DFT results

CH2OH on Mo(111) / rev-vdW-DF2 / shortest bond from adsorbate C to surface Mo: 2.25 Å / shortest bond from adsorbate O to surface Mo: 2.26 Å / longest C-H bond length within the adsorbate: 1.14 Å / C-O bond length within the adsorbate: 1.49 Å / O-H bond length within the adsorbate: 0.99 Å